## Mo3WTe8 (P-6m2, hexagonal), neutral Te vacancy (site 4 of 4), 36-atom cell, from the pure elements
rVV10 results
energy of formation: 1.9 eV

## Ni3IrSi4 (Pm, monoclinic), neutral native Ir interstitial, 32-atom cell, from the pure elements
r²SCAN results
remark: doubtful: it includes the strain energy of another functional's geometry
energy of formation: 1.6 eV

## TiHf3O8 (C222, orthorhombic), neutral Hf vacancy (site 2 of 2), 36-atom cell, from the pure elements
optB86b-vdW results
remark: doubtful: it includes the strain energy of another functional's geometry
energy of formation: 17.8 eV

## Al4P3As (R3m), neutral P vacancy (site 2 of 3), 32-atom cell, from the pure elements
SevenNet-l3i5 (machine-learned potential) results
energy of formation: 4.2 eV